First-principles data

crystal	symmetry	method	remark	mixing energy relative to Zr3Pd4Sb2As2 and Zr3Pd4P2As2 in the I-42m structure [meV/atom]
Zr3Pd4SbPAs2	Fmm2, No. 42	rSCAN	doubtful: it includes the strain energy of another functional's geometry	9.660